Calculated properties

r²SCAN+rVV10 run on (101) surface of α-cristobalite SiO2 with 4.9 Q³ silanols/nm², band of the antisymmetric B-O stretch of OH bonded to B (one mode per cell) at the reacting site before the step B-O-H* + HfCl4 → B-O-HfCl3* + HCl (earlier: BCl3 binds at O-H and loses Cl as HCl, then H2O replaces the grafted group's Cl with OH, releasing HCl (twice)), slab model with a cell area of 1.6 nm² (remark: not checked against measurements) finished: infrared intensity (per cell, field normal to the surface) = 9.9 km/mol
r²SCAN+rVV10 run on hydroxylated α-Al2O3(0001) slab bearing 15.3 bridging OH per square nanometer of surface, band of the bend of OH bonded to two Al and Ru (mixed with the bend of OH bonded to two Al; the highest in wavenumber of 3 such; one mode per cell) at the reacting site after the step O-H* + Ru(EtCp)2 → O-Ru(EtCp)* + EtCpH, slab model with a cell area of 1.4 nm² (remark: not checked against measurements; the product may have lower forms) finished: infrared intensity (per cell, field normal to the surface) = 13 km/mol